First-principles data

- Sn2HgS3 (space group I4/mmm), (100) facet, thickness t = 8.1 Å: r2SCAN+SOC IP 5.07 eV
- KLi2Sb, (010) thin film, about 14 Å thick, orientation given in the ordered crystal's axes, with indium in place of the outermost lithium: TM IP 4.07 eV
- Sc2MoO6 (space group P4_2/mnm), (001) facet, thickness t = 13.9 Å: r2SCAN+D3(BJ)-ATM IP 4.59 eV
- Ca2PN3 (space group Cmce), (001) facet, thickness t = 11.2 Å: TM IP 4.07 eV
- RbCrSe2 (space group R3m), (11-20) facet, thickness t = 7.6 Å: HSE06 hybrid DFT IP 4.00 eV
- Pb2Sn2S3Se (space group P4mm), (110) facet, thickness t = 11.7 Å: DFT (PBEsol) IP 4.20 eV
- cesium dibromoiodide (space group R-3m), (11-20) facet, thickness t = 16.1 Å: r2SCAN+SOC IP 5.96 eV
- AgCl (space group R3m), (11-20) surface, 8.4 Å film: rev-vdW-DF2 IP 6.74 eV [lab value: AgCl (Fm-3m): ionisation energy 7.55 eV (UPS)]
- perovskite zinc metagermanate (space group Pnma), (100) facet, thickness t = 10.1 Å: DFT-LDA IP 6.95 eV
- BeCd2SeTe2 (space group I-4m2), (100) facet, thickness t = 8.5 Å: MS0 IP 5.25 eV
- Hf4S4Te3Se, ultrathin sheet: DFT (PBEsol) IP 5.09 eV
- Bi2OS2, ultrathin sheet: HISS IP 6.18 eV
- zinc molybdate, ultrathin sheet: HSE06 hybrid DFT IP 8.78 eV
- Ba2AuP (space group R3m), (11-20) surface, 4.6 Å film: DFT-LDA IP 3.33 eV
- Rb5H3Cl2 (space group C2/m), (010) facet, thickness t = 8.7 Å: vdW-DF-cx (remark: doubtful: the cells may differ in a second way, such as a distortion that only some of them made, so their differences needn't come from the stated change) IP 3.24 eV
- Si2C (space group I41/amd), (110) surface, 4.6 Å film: r2SCAN meta-GGA IP 5.34 eV
- CoPt2O6 (space group P-31m), (10-10) facet, thickness t = 13.2 Å: HISS IP 5.50 eV
- Cu2CdGeSSe3 (space group Cm), (010) facet, thickness t = 4.0 Å: AM05 IP 5.34 eV
- CaPS3, ultrathin sheet: HSE06 hybrid DFT IP 7.61 eV
- α-PbCl2-type manganese(II) fluoride, (001) facet, thickness t = 6.9 Å: r2SCAN meta-GGA (remark: not the ground state) IP 6.03 eV
- HgTlCl, (100) film, about 9 Å thick (on the ordered crystal's own axes), with F for the outermost Cl: r2SCAN meta-GGA IP 5.02 eV
- CsGaCl3 (space group P-1), (010) surface, 19.9 Å film: r2SCAN meta-GGA IP 6.14 eV
- Hg3Zn2Te5 (space group R3m), (11-20) facet, thickness t = 6.7 Å: HISS IP 5.72 eV
- CaTlTeI (space group R3m), sheet, 2 layers: rVV10 (remark: doubtful) IP 6.02 eV
- MgHgZn2S4 (space group R3m), (11-20) facet, thickness t = 3.9 Å: DFT (PBEsol) IP 6.17 eV
- YZnAsO (space group R-3m), (11-20) facet, thickness t = 7.8 Å: r2SCAN meta-GGA IP 4.27 eV
- Pb3SnS4 (space group R-3m), (10-10) facet, thickness t = 6.0 Å: DFT-LDA IP 4.62 eV
- W2Mo3S9Se, ultrathin sheet: r2SCAN meta-GGA (remark: doubtful) IP 5.87 eV
- KAuTe2 (space group P4/mbm), (100) facet, thickness t = 4.0 Å: HSE06 hybrid DFT IP 5.50 eV
- In2NAs (space group Pmc2_1), (110) facet, thickness t = 6.7 Å: r2SCAN+SOC IP 5.28 eV
- WAlO4 (space group C2/m), (110) facet, thickness t = 4.8 Å: r2SCAN+rVV10 IP 5.16 eV
- CsInBr3 (space group Fm-3m), (110) facet, thickness t = 12.1 Å: r2SCAN meta-GGA IP 5.35 eV